{"formula": "W7Co6 (10-11) surface", "sg": "No. 166", "case": "4.1 Å slab", "xc": "r2SCAN", "surface energy per unit area [J m⁻²]": 3.60}